{"compound": "BiTe", "space_group": "P-3m1", "system": "+1.6% biaxial strain in the (0001) plane, other dimensions held", "method": "PET-MAD-S 1.6+D3(BJ) (machine-learned potential)", "ΔE vs. the undeformed cell [meV/atom]": 4.274, "average in-plane stress (tensile positive) [GPa]": 1.160}
{"compound": "As1 La2 N2", "space_group": "I4/mmm, tetragonal", "system": "pressure: 2 GPa", "method": "GGA-PBEsol", "average volume per atom [Å³/atom]": 20.2}
{"compound": "ordered Ga0.875Al0.125N", "space_group": "Cm, monoclinic", "method": "GGA-PBEsol", "average volume per atom [Å³/atom]": 11.3}
{"compound": "NbSbO5", "space_group": "Cc", "method": "MACE-MPA-0 (machine-learned potential)", "remark": "without LO-TO splitting", "highest optical phonon frequency at Γ [cm^-1]": 881}
{"compound": "H12 N6 Ni1 O4", "space_group": "C2/m, monoclinic", "method": "DFT-LDA", "total magnetic moment per atom [μ_B/atom]": 0.09}
{"compound": "ordered Al0.5In0.5Cu", "space_group": "P2/m, monoclinic", "method": "SevenNet-l3i5 (machine-learned potential)", "remark": "doubtful: it relaxed to a cell whose proportions differ from the given one's by over 8%", "average volume per atom [Å³/atom]": 15.7}
{"compound": "AuIn3Sn4", "space_group": "C2/m", "method": "DFT-LDA", "remark": "doubtful: it includes the strain energy of another functional's geometry", "E_f [eV atom⁻¹]": 0.04}
{"compound": "Mo1 O4 S1", "space_group": "Cmmm, orthorhombic", "method": "PET-OMat-S (machine-learned potential)", "remark": "doubtful: it relaxed to a cell whose proportions differ from the given one's by over 8%", "min. optical phonon freq. at Γ (imag. as negative) [cm^-1]": -459.0}
{"compound": "InScPI", "space_group": "P4mm", "system": "at 4.5 GPa", "method": "rev-vdW-DF2", "density of states within about 0.2 eV of the Fermi energy [states/eV per atom]": 0.355, "Fermi velocity averaged over the Fermi surface [10⁵ m/s]": 4.215}
{"compound": "As1 Ba1 Y1", "space_group": "I4/mmm, tetragonal", "system": "+2% equibiaxial strain in (110)", "method": "GGA-PBEsol", "density of states within about 0.2 eV of the Fermi energy [states/eV per atom]": 1.065}
{"compound": "ordered BaHf0.5Zr0.5O3", "space_group": "P4/mmm, tetragonal", "method": "GGA-PBEsol", "remark": "without LO-TO splitting", "highest optical phonon frequency at Γ [cm^-1]": 726}
{"compound": "ordered Cd0.5Zn0.5S0.75Se0.25", "space_group": "P3m1, trigonal", "method": "r2SCAN+rVV10", "E_f [eV atom⁻¹]": -0.86}
{"compound": "MgMn4O8", "space_group": "F-43m", "method": "MACE-MPA-0 (machine-learned potential)", "remark": "without LO-TO splitting", "highest optical phonon frequency at Γ [cm^-1]": 564}
{"compound": "ordered In0.5Al0.5P0.5Sb0.5", "space_group": "R3m, rhombohedral", "method": "PW91", "density of states within about 0.2 eV of the Fermi energy [states/eV per atom]": 0.074}
{"compound": "Cs2SnI6 double perovskite", "system": "uniaxial [111] strain of +1%", "method": "WC", "calculated band gap [eV]": 0.00}
{"compound": "ordered In0.25Ga0.75Sb", "space_group": "P-43m, cubic", "system": "-0.75% equibiaxial strain in (111)", "method": "B3LYP", "remark": "doubtful: the run may have ended in a false, metastable or unconverged electronic or spin state", "calculated direct gap Eg,dir [eV]": 0.627, "lab value": "unstrained In0.25Ga0.75Sb (alloy, F-43m): band gap = 0.5 eV (polycrystal, 300 K, electrical and optical)"}
{"compound": "In2SbAs", "space_group": "P3m1", "method": "r²SCAN", "remark": "without LO-TO splitting", "highest optical phonon frequency at Γ [cm^-1]": 211}
{"compound": "Ba2 O6 Pb1 Zr1", "space_group": "P4/mmm, tetragonal", "system": "uniaxial [110] strain of +2%", "method": "PET-OMat-S+D3(BJ) (machine-learned potential)", "average volume per atom [Å³/atom]": 15.6}
{"compound": "As2 Co2 Ir1 Ni1", "space_group": "P-62m, hexagonal", "system": "-2% equibiaxial strain in (0001)", "method": "MACE-MPA-0 (machine-learned potential)", "average volume per atom [Å³/atom]": 13.1}
{"compound": "Fe3Si", "space_group": "Pm-3n", "method": "PW91", "density of states within about 0.2 eV of the Fermi energy [states/eV per atom]": 0.816, "spin polarization near EF [%]": 0.70, "maximum atom-resolved spin moment [μB]": 2.042, "lab value": "Fe3Si (Cu2MnAl type, Fm-3m): ordered moment = 2.15 μB (for Fe, Fe II site)"}
{"compound": "Hf1 Si8 V3", "space_group": "Amm2, orthorhombic", "system": "cell parameters taken from HfTi3Si8", "method": "GGA-PBE", "calculated band gap [eV]": 0.00}
{"compound": "WO3", "space_group": "P4/nmm", "system": "-1% biaxial strain in the (100) plane", "method": "r²SCAN", "remark": "doubtful", "hole eff. mass (directional harmonic avg.) [m_e]": 1.615}
{"compound": "ScBiSe2Te", "space_group": "R3m", "method": "B3LYP", "calculated band gap [eV]": 1.45}
{"compound": "Cd4 Hg2 S1 Se5", "space_group": "P3m1, trigonal", "system": "uniaxial [0001] strain of +0.5%", "method": "PET-OMat-S (machine-learned potential)", "ΔE vs. the undeformed cell [meV/atom]": 0.137, "applied uniaxial stress (σ > 0 for tension) [GPa]": 0.291}
{"compound": "ordered Ge1.5Si1.5N4", "space_group": "Imm2, orthorhombic", "system": "+0.75% equibiaxial strain in (100)", "method": "r²SCAN", "hole eff. mass (directional harmonic avg.) [m_e]": 0.763, "ΔE vs. the undeformed cell [meV/atom]": 1.956, "average in-plane stress (tensile positive) [GPa]": 5.074}
{"compound": "corundum V2O3", "system": "+2.4% strain along the [0001] axis, no transverse cell relaxation", "method": "r2SCAN+rVV10", "total magnetic moment per atom [μ_B/atom]": 0.80}
{"compound": "Al2 In4 P3 Sb3", "space_group": "P3m1, trigonal", "method": "PET-OMAD-S (machine-learned potential)", "average volume per atom [Å³/atom]": 28.0}
{"compound": "Co1 Ni1 S1 Se1", "space_group": "P-6m2, hexagonal", "method": "MACE-MPA-0 (machine-learned potential)", "E_f [eV atom⁻¹]": -0.22}
{"compound": "Co1 Mn1 Ru2", "space_group": "P3m1, trigonal", "method": "PET-OMat-S (machine-learned potential)", "bulk modulus B [GPa]": 254}
{"compound": "C1 N1 Ta1 Zr1", "space_group": "P3m1, trigonal", "method": "GGA-PBEsol", "lattice parameter a [Å]": 3.060, "c lattice constant [Å]": 5.769, "D_calc [g/cm³]": 10.58, "mean nearest-neighbor separation [Å]": 2.254, "shortest N–X distance (X in the first shell) [Å]": 2.249, "longest center-to-vertex distance in the N coordination polyhedron [Å]": 2.326}
{"compound": "Pb3 S2 Se1", "space_group": "P-3m1, trigonal", "method": "AM05", "min. optical phonon freq. at Γ (imag. as negative) [cm^-1]": 48.75}
{"compound": "ordered Ge0.625Si0.375", "space_group": "Cm, monoclinic", "system": "+1% equibiaxial strain in (001)", "method": "r²SCAN", "ΔE vs. the undeformed cell [meV/atom]": 2.297, "average in-plane stress (tensile positive) [GPa]": 1.794}